* BaNi2Si2 in Cmcm, r2SCAN structure, axes b < a < c: HSE06 + Boltzmann transport with a constant mean free path (remark: not checked against measurements) transverse orbital magnetoresistance Δρ/ρ (averaged over three axes, with field times mean free path at 100 T nm) 1.3 %, transverse orbital magnetoresistance Δρ/ρ (averaged over three axes, with field times mean free path at 1000 T nm) 19 %, longitudinal orbital magnetoresistance Δρ/ρ (averaged over three axes, with field times mean free path at 100 T nm) 0.57 %, longitudinal orbital magnetoresistance Δρ/ρ (averaged over three axes, with field times mean free path at 1000 T nm) 6.5 %
* LaCoAl4 in Pmma, r2SCAN structure, axes b < c < a: HSE06 + Boltzmann transport with a constant mean free path (remark: not checked against measurements) transverse orbital magnetoresistance Δρ/ρ (averaged over three axes, with field times mean free path at 100 T nm) 4.5 %, transverse orbital magnetoresistance Δρ/ρ (averaged over three axes, with field times mean free path at 1000 T nm) 110 %, longitudinal orbital magnetoresistance Δρ/ρ (averaged over three axes, with field times mean free path at 100 T nm) 1.2 %, longitudinal orbital magnetoresistance Δρ/ρ (averaged over three axes, with field times mean free path at 1000 T nm) 9.1 %
* Nb5Si3 in I4/mcm, no. 140, geometry optimized at the r²SCAN level: r2SCAN + Boltzmann transport with a constant mean free path (remark: not checked against measurements) transverse orbital magnetoresistance Δρ/ρ (averaged over three axes, with field times mean free path at 100 T nm) 3.6 %, transverse orbital magnetoresistance Δρ/ρ (averaged over three axes, with field times mean free path at 1000 T nm) 69 %, longitudinal orbital magnetoresistance Δρ/ρ (averaged over three axes, with field times mean free path at 100 T nm) 1.9 %, longitudinal orbital magnetoresistance Δρ/ρ (averaged over three axes, with field times mean free path at 1000 T nm) 28 %
* CuTe2 in Pa-3, r2SCAN structure: r2SCAN with spin–orbit coupling + Boltzmann transport with a constant mean free path (remark: not checked against measurements) transverse orbital magnetoresistance Δρ/ρ (averaged over three axes, with field times mean free path at 100 T nm) 1.7 %, transverse orbital magnetoresistance Δρ/ρ (averaged over three axes, with field times mean free path at 1000 T nm) 51 %, longitudinal orbital magnetoresistance Δρ/ρ (averaged over three axes, with field times mean free path at 100 T nm) 0.61 %, longitudinal orbital magnetoresistance Δρ/ρ (averaged over three axes, with field times mean free path at 1000 T nm) 7.8 %
* La3Ni4Si4 in Immm, no. 71, relaxed using the r2SCAN functional, a the shortest axis and c the longest: HSE06 + Boltzmann transport with a constant mean free path (remark: not checked against measurements) transverse orbital magnetoresistance Δρ/ρ (averaged over three axes, with field times mean free path at 100 T nm) 2.5 %, transverse orbital magnetoresistance Δρ/ρ (averaged over three axes, with field times mean free path at 1000 T nm) 63 %, longitudinal orbital magnetoresistance Δρ/ρ (averaged over three axes, with field times mean free path at 100 T nm) 0.90 %, longitudinal orbital magnetoresistance Δρ/ρ (averaged over three axes, with field times mean free path at 1000 T nm) 15 %
* C15 LuRh2, geometry optimized at the r²SCAN level: PBEsol + Boltzmann transport with a constant mean free path (remark: not checked against measurements) transverse orbital magnetoresistance Δρ/ρ (averaged over three axes, with field times mean free path at 100 T nm) 2.8 %, transverse orbital magnetoresistance Δρ/ρ (averaged over three axes, with field times mean free path at 1000 T nm) 64 %, longitudinal orbital magnetoresistance Δρ/ρ (averaged over three axes, with field times mean free path at 100 T nm) 0.85 %, longitudinal orbital magnetoresistance Δρ/ρ (averaged over three axes, with field times mean free path at 1000 T nm) 13 %
* Sc6Pb5 in Ibam, no. 72, r2SCAN-optimized geometry with lattice parameters c < a < b: r2SCAN with spin–orbit coupling + Boltzmann transport with a constant mean free path (remark: not checked against measurements) transverse orbital magnetoresistance Δρ/ρ (averaged over three axes, with field times mean free path at 100 T nm) 3.2 %, transverse orbital magnetoresistance Δρ/ρ (averaged over three axes, with field times mean free path at 1000 T nm) 100 %, longitudinal orbital magnetoresistance Δρ/ρ (averaged over three axes, with field times mean free path at 100 T nm) 1.0 %, longitudinal orbital magnetoresistance Δρ/ρ (averaged over three axes, with field times mean free path at 1000 T nm) 17 %
* Pd3Te2 in Cmcm, no. 63, structure optimized with r2SCAN, axes chosen so that b > c > a: HSE06 + Boltzmann transport with a constant mean free path (remark: not checked against measurements) transverse orbital magnetoresistance Δρ/ρ (averaged over three axes, with field times mean free path at 100 T nm) 2.8 %, transverse orbital magnetoresistance Δρ/ρ (averaged over three axes, with field times mean free path at 1000 T nm) 62 %, longitudinal orbital magnetoresistance Δρ/ρ (averaged over three axes, with field times mean free path at 100 T nm) 1.6 %, longitudinal orbital magnetoresistance Δρ/ρ (averaged over three axes, with field times mean free path at 1000 T nm) 26 %
* full-Heusler Ni2ZrSn, geometry optimized at the r²SCAN level: PBEsol + Boltzmann transport with a constant mean free path (remark: not checked against measurements) transverse orbital magnetoresistance Δρ/ρ (averaged over three axes, with field times mean free path at 100 T nm) 0.62 %, transverse orbital magnetoresistance Δρ/ρ (averaged over three axes, with field times mean free path at 1000 T nm) 38 %, longitudinal orbital magnetoresistance Δρ/ρ (averaged over three axes, with field times mean free path at 100 T nm) 0.15 %, longitudinal orbital magnetoresistance Δρ/ρ (averaged over three axes, with field times mean free path at 1000 T nm) 3.0 %
* D024 TiPt3 in P63/mmc, r2SCAN structure: r2SCAN with spin–orbit coupling + Boltzmann transport with a constant mean free path (remark: not checked against measurements) transverse orbital magnetoresistance Δρ/ρ (averaged over three axes, with field times mean free path at 100 T nm) 2.9 %, transverse orbital magnetoresistance Δρ/ρ (averaged over three axes, with field times mean free path at 1000 T nm) 92 %, longitudinal orbital magnetoresistance Δρ/ρ (averaged over three axes, with field times mean free path at 100 T nm) 0.63 %, longitudinal orbital magnetoresistance Δρ/ρ (averaged over three axes, with field times mean free path at 1000 T nm) 9.2 %
* Hf2Rh in Fd-3m, no. 227, geometry optimized at the r²SCAN level: LAK + Boltzmann transport with a constant mean free path (remark: not checked against measurements) transverse orbital magnetoresistance Δρ/ρ (averaged over three axes, with field times mean free path at 100 T nm) 2.5 %, transverse orbital magnetoresistance Δρ/ρ (averaged over three axes, with field times mean free path at 1000 T nm) 45 %, longitudinal orbital magnetoresistance Δρ/ρ (averaged over three axes, with field times mean free path at 100 T nm) 0.58 %, longitudinal orbital magnetoresistance Δρ/ρ (averaged over three axes, with field times mean free path at 1000 T nm) 6.8 %
* LaRh in Cmcm, no. 63, structure optimized with r2SCAN, axes chosen so that b > c > a: HSE06 + Boltzmann transport with a constant mean free path (remark: not checked against measurements) transverse orbital magnetoresistance Δρ/ρ (averaged over three axes, with field times mean free path at 100 T nm) 2.2 %, transverse orbital magnetoresistance Δρ/ρ (averaged over three axes, with field times mean free path at 1000 T nm) 72 %, longitudinal orbital magnetoresistance Δρ/ρ (averaged over three axes, with field times mean free path at 100 T nm) 1.0 %, longitudinal orbital magnetoresistance Δρ/ρ (averaged over three axes, with field times mean free path at 1000 T nm) 27 %
* BaOs4Sb12 skutterudite, geometry optimized at the r²SCAN level: HSE06 + Boltzmann transport with a constant mean free path (remark: not checked against measurements) transverse orbital magnetoresistance Δρ/ρ (averaged over three axes, with field times mean free path at 100 T nm) 5.6 %, transverse orbital magnetoresistance Δρ/ρ (averaged over three axes, with field times mean free path at 1000 T nm) 96 %, longitudinal orbital magnetoresistance Δρ/ρ (averaged over three axes, with field times mean free path at 100 T nm) 2.4 %, longitudinal orbital magnetoresistance Δρ/ρ (averaged over three axes, with field times mean free path at 1000 T nm) 31 %
* LaAl in Cmcm, no. 63, r²SCAN geometry, cell setting with c < b < a: r2SCAN with spin–orbit coupling + Boltzmann transport with a constant mean free path (remark: not checked against measurements) transverse orbital magnetoresistance Δρ/ρ (averaged over three axes, with field times mean free path at 100 T nm) 5.2 %, transverse orbital magnetoresistance Δρ/ρ (averaged over three axes, with field times mean free path at 1000 T nm) 120 %, longitudinal orbital magnetoresistance Δρ/ρ (averaged over three axes, with field times mean free path at 100 T nm) 1.6 %, longitudinal orbital magnetoresistance Δρ/ρ (averaged over three axes, with field times mean free path at 1000 T nm) 22 %
* Pt5Bi8I3 in C2/m, r2SCAN structure, axes b < c < a: PBEsol + Boltzmann transport with a constant mean free path (remark: not checked against measurements; without dispersion, so weakly bound layers or chains may lie too far apart) transverse orbital magnetoresistance Δρ/ρ (averaged over three axes, with field times mean free path at 100 T nm) 2.3 %, transverse orbital magnetoresistance Δρ/ρ (averaged over three axes, with field times mean free path at 1000 T nm) 74 %, longitudinal orbital magnetoresistance Δρ/ρ (averaged over three axes, with field times mean free path at 100 T nm) 1.3 %, longitudinal orbital magnetoresistance Δρ/ρ (averaged over three axes, with field times mean free path at 1000 T nm) 30 %
* BaAg5 in P6/mmm, r2SCAN structure: r2SCAN + Boltzmann transport with a constant mean free path (remark: not checked against measurements) transverse orbital magnetoresistance Δρ/ρ (averaged over three axes, with field times mean free path at 100 T nm) 4.0 %, transverse orbital magnetoresistance Δρ/ρ (averaged over three axes, with field times mean free path at 1000 T nm) 73 %, longitudinal orbital magnetoresistance Δρ/ρ (averaged over three axes, with field times mean free path at 100 T nm) 2.0 %, longitudinal orbital magnetoresistance Δρ/ρ (averaged over three axes, with field times mean free path at 1000 T nm) 32 %
* LiAg in I4_1/amd, no. 141, geometry optimized at the r²SCAN level: LAK + Boltzmann transport with a constant mean free path (remark: not checked against measurements; the lattice has imaginary phonons at 295 K in one or more functionals) transverse orbital magnetoresistance Δρ/ρ (averaged over three axes, with field times mean free path at 100 T nm) 0.93 %, transverse orbital magnetoresistance Δρ/ρ (averaged over three axes, with field times mean free path at 1000 T nm) 26 %, longitudinal orbital magnetoresistance Δρ/ρ (averaged over three axes, with field times mean free path at 100 T nm) 0.51 %, longitudinal orbital magnetoresistance Δρ/ρ (averaged over three axes, with field times mean free path at 1000 T nm) 17 %
* ordered Mg0.75Hg0.25 in R32, no. 155, geometry optimized at the r²SCAN level: HSE06 + Boltzmann transport with a constant mean free path (remark: not checked against measurements) transverse orbital magnetoresistance Δρ/ρ (averaged over three axes, with field times mean free path at 100 T nm) 9.6 %, transverse orbital magnetoresistance Δρ/ρ (averaged over three axes, with field times mean free path at 1000 T nm) 150 %, longitudinal orbital magnetoresistance Δρ/ρ (averaged over three axes, with field times mean free path at 100 T nm) 5.2 %, longitudinal orbital magnetoresistance Δρ/ρ (averaged over three axes, with field times mean free path at 1000 T nm) 62 %
* BaZn2Si2 in I4/mmm, r2SCAN structure: PBEsol + Boltzmann transport with a constant mean free path (remark: not checked against measurements) transverse orbital magnetoresistance Δρ/ρ (averaged over three axes, with field times mean free path at 100 T nm) 3.8 %, transverse orbital magnetoresistance Δρ/ρ (averaged over three axes, with field times mean free path at 1000 T nm) 72 %, longitudinal orbital magnetoresistance Δρ/ρ (averaged over three axes, with field times mean free path at 100 T nm) 2.4 %, longitudinal orbital magnetoresistance Δρ/ρ (averaged over three axes, with field times mean free path at 1000 T nm) 28 %
* HfRhSn in P-62m, no. 189, geometry optimized at the r²SCAN level: PBEsol + Boltzmann transport with a constant mean free path (remark: not checked against measurements) transverse orbital magnetoresistance Δρ/ρ (averaged over three axes, with field times mean free path at 100 T nm) 1.2 %, transverse orbital magnetoresistance Δρ/ρ (averaged over three axes, with field times mean free path at 1000 T nm) 62 %, longitudinal orbital magnetoresistance Δρ/ρ (averaged over three axes, with field times mean free path at 100 T nm) 0.83 %, longitudinal orbital magnetoresistance Δρ/ρ (averaged over three axes, with field times mean free path at 1000 T nm) 34 %
* BaRu2Ge2 in Fddd, r2SCAN structure, axes a < b < c: LAK + Boltzmann transport with a constant mean free path (remark: not checked against measurements) transverse orbital magnetoresistance Δρ/ρ (averaged over three axes, with field times mean free path at 100 T nm) 2.9 %, transverse orbital magnetoresistance Δρ/ρ (averaged over three axes, with field times mean free path at 1000 T nm) 82 %, longitudinal orbital magnetoresistance Δρ/ρ (averaged over three axes, with field times mean free path at 100 T nm) 1.6 %, longitudinal orbital magnetoresistance Δρ/ρ (averaged over three axes, with field times mean free path at 1000 T nm) 36 %
* BaRh3Pb6 in Cmcm, r2SCAN structure, axes c < a < b: PBEsol + Boltzmann transport with a constant mean free path (remark: not checked against measurements) transverse orbital magnetoresistance Δρ/ρ (averaged over three axes, with field times mean free path at 100 T nm) 4.6 %, transverse orbital magnetoresistance Δρ/ρ (averaged over three axes, with field times mean free path at 1000 T nm) 110 %, longitudinal orbital magnetoresistance Δρ/ρ (averaged over three axes, with field times mean free path at 100 T nm) 2.1 %, longitudinal orbital magnetoresistance Δρ/ρ (averaged over three axes, with field times mean free path at 1000 T nm) 25 %
* PtGe2 in Pnnm, no. 58, r2SCAN-optimized geometry with lattice parameters c < a < b: HSE06 + Boltzmann transport with a constant mean free path (remark: not checked against measurements) transverse orbital magnetoresistance Δρ/ρ (averaged over three axes, with field times mean free path at 100 T nm) 1.8 %, transverse orbital magnetoresistance Δρ/ρ (averaged over three axes, with field times mean free path at 1000 T nm) 55 %, longitudinal orbital magnetoresistance Δρ/ρ (averaged over three axes, with field times mean free path at 100 T nm) 0.64 %, longitudinal orbital magnetoresistance Δρ/ρ (averaged over three axes, with field times mean free path at 1000 T nm) 16 %
* MgNiGe in Pnma, no. 62, crystal structure from r2SCAN, cell edges b, a, c in order of increasing length: PBEsol + Boltzmann transport with a constant mean free path (remark: not checked against measurements) transverse orbital magnetoresistance Δρ/ρ (averaged over three axes, with field times mean free path at 100 T nm) 1.8 %, transverse orbital magnetoresistance Δρ/ρ (averaged over three axes, with field times mean free path at 1000 T nm) 41 %, longitudinal orbital magnetoresistance Δρ/ρ (averaged over three axes, with field times mean free path at 100 T nm) 1.0 %, longitudinal orbital magnetoresistance Δρ/ρ (averaged over three axes, with field times mean free path at 1000 T nm) 17 %